{"compound": "MgCo3Al2 (110)", "space_group": "P4/mmm", "system": "4.0 Å thick film", "method": "PET-OMat-S (machine-learned potential)", "surface energy [J/m²]": 1.68}
{"compound": "HgSb2 (110)", "space_group": "I4_1/amd", "system": "4.1 Å thick film", "method": "HSE12s", "remark": "doubtful: it includes the strain energy of another functional's geometry", "surface energy [J/m²]": 0.02}
{"compound": "HfAs", "space_group": "Cmcm", "system": "(001) surface, 17.5 Å film", "method": "DFT (r2SCAN)", "surface energy [J/m²]": 1.82}
{"compound": "BaLa2Co (11-20)", "space_group": "P-3m1", "system": "8.1 Å thick film", "method": "MACE-MPA-0 (machine-learned potential)", "surface energy [J/m²]": 0.57}
{"compound": "Au4Ag (110)", "space_group": "C2/m", "system": "10.3 Å thick film", "method": "hybrid DFT (HSE06)", "remark": "doubtful: it includes the strain energy of another functional's geometry", "surface energy [J/m²]": 1.02}
{"compound": "LaPdCuGa", "space_group": "R3m", "system": "(11-20) surface, 8.7 Å film", "method": "DFT (r2SCAN)", "surface energy [J/m²]": 1.16}
{"compound": "CaIn3Bi2 (100)", "space_group": "C2/c", "system": "10.6 Å thick film", "method": "WC", "remark": "doubtful: it includes the strain energy of another functional's geometry", "surface energy [J/m²]": 0.55}
{"compound": "LaNiRhSn2 (100)", "space_group": "P4/nmm", "system": "4.4 Å thick film", "method": "hybrid DFT (HSE06)", "remark": "doubtful: it includes the strain energy of another functional's geometry", "surface energy [J/m²]": 1.12}
{"compound": "VTlF2 (11-20)", "space_group": "R-3m", "system": "9.8 Å thick film", "method": "r2SCAN+D3(BJ)-ATM", "remark": "doubtful: it includes the strain energy of another functional's geometry", "surface energy [J/m²]": 0.72}
{"compound": "Cu2ZrF8", "space_group": "I422", "system": "(101) surface, 9.4 Å film", "method": "DFT (r2SCAN)", "surface energy [J/m²]": 0.51}
{"compound": "TiPd2Au4 (100)", "space_group": "C2/m", "system": "9.0 Å thick film", "method": "DFT (r2SCAN)", "surface energy [J/m²]": 1.44}
{"compound": "lanthanum orthoantimonate (001)", "space_group": "C2/c", "system": "8.2 Å thick film", "method": "r2SCAN+D4", "surface energy [J/m²]": 1.29}
{"compound": "Pd5Cu4 (110)", "space_group": "I4/mmm", "system": "5.7 Å thick film", "method": "DFT (r2SCAN)", "surface energy [J/m²]": 1.67}
{"compound": "LaPdSn (10-10)", "space_group": "P-62m", "system": "19.7 Å thick film", "method": "DFT-PBEsol", "surface energy [J/m²]": 1.20}
{"compound": "Ca2Hf3O8 (110)", "space_group": "C2/m", "system": "5.5 Å thick film", "method": "DFT (r2SCAN)", "surface energy [J/m²]": 1.27}
{"compound": "IrBi2", "space_group": "C2/m", "system": "(001) surface, 11.7 Å film", "method": "DFT-PBEsol", "surface energy [J/m²]": 0.63}